DFT results

## SnGe3Te4 (space group Pm), Cu substituting for Ge (site 2 of 3), 1 in 12
HSE06 results
remark: doubtful: it includes the strain energy of another functional's geometry
substitution energy: 0.0 eV

## Al3As2BP2 (space group Pmm2), sulfur at the phosphorus position (next to 4 Al), site fraction 1/18
r2SCAN results
lattice constant a: 3.762 Å
lattice constant b: 3.766 Å
lattice constant c: 10.90 Å
mean distance from the doped site to its 4 nearest neighbours: 2.408 Å
change in volume per atom: -0.094 %

## SiSn2Sr6(10-10) surface (space group P-62m), thickness t = 7.5 Å
r2SCAN results
mean distance to the nearest neighbour: 3.240 Å
distance between the film's outermost nuclei: 6.922 Å
shortest distance between two atoms: 3.154 Å

## chalcopyrite zinc tin diarsenide, palladium at the tin position, site fraction 1/8
r2SCAN results
remark: doubtful
substitution energy: 1.4 eV

## GeIrPd(100) surface (space group P4/nmm), thickness t = 9.6 Å
r2SCAN results
density of states within about 0.2 eV of the Fermi level: 0.599 states/eV per atom

## Rh3Sn(100) surface (space group I4/mmm), thickness t = 7.9 Å
r2SCAN results
mean distance to the nearest neighbour: 2.682 Å
distance between the film's outermost nuclei: 6.298 Å
shortest distance between two atoms: 2.644 Å

## In5Ga3Te8 (space group I4/mmm), neutral In vacancy (site 2 of 2), 32-atom cell, from the pure elements
r2SCAN results
formation energy: 0.7 eV

## Nb5S2 (space group I4/mmm), (110) surface, 4.7 Å film
PBEsol results
surface energy: 1.7 J/m2

## spinel zinc gallium oxide (space group Fd-3m), cobalt at the zinc position, site fraction 1/4
PBEsol results
net spin moment of the cell: 3 μB
largest spin moment on one atom: 2.420 μB

## C3Nb3Zr(11-20) surface (space group R3m), thickness t = 4.7 Å
HSE06 results
remark: doubtful: it includes the strain energy of another functional's geometry
surface energy: 3.0 J/m2

## CuGe2LaRh(100) surface (space group I-4m2), thickness t = 6.3 Å
HSE06 results
work function: 3.7 eV

## FeO12Sc4V3 (space group P-1)
GAM results
remark: doubtful: it includes the strain energy of another functional's geometry
formation energy: -2.3 eV/atom